{"compound": "WTeMoO9", "space_group": "Amm2", "method": "DFT-PBE", "theoretical density [g/cm³]": 5.479, "average nearest-neighbor distance [Å]": 1.907, "lattice parameter a [Å]": 3.821, "b [Å]": 5.400, "c-axis lattice parameter [Å]": 16.20, "mean bond length at the W site for 6-fold coordination [Å]": 1.911}